single Zr atom adsorbed on Mo(100) by DFT (PBEsol) (remark: the same calculation in r2SCAN+rVV10 missed its lab check on barriers) → lowest hopping diffusion barrier 0.809 eV
single Pt atom adsorbed on Cu(100) at a biaxial strain of −1.5% by DFT (PBEsol) (remark: not checked against measurements) → lowest hopping diffusion barrier 0.967 eV, surface exchange barrier 0.972 eV